DFT results

Compound & Case & Functional & Remark & E_seg vs. substitutional solute in bulk RuAl (E_seg < 0: segregation favored) [eV] \\
\hline
Ni_Ru at the Σ3 (112)[1-10] STGB in CsCl-type RuAl & substituting on the most compressed Ru site, one solute atom per 0.87 nm² & r2SCAN & not checked against measurements; the host has moments that may be an artifact & 0.26 \\